Calculated properties

At the SCAN+rVV10 level, the (11-20) face of LuTeH in P-6m2, hexagonal (7.7 Å film) (remark: doubtful: it includes the strain energy of another functional's geometry) shows a surface energy of 0.89 J/m².
According to rMS-RPBEl, Sb substituting for Te (site 6 of 7) in Nb2W2SeTe7 in P3m1 (1 in 21) has a density of states within about 0.4 eV of the Fermi level of 0.539 states/eV per atom.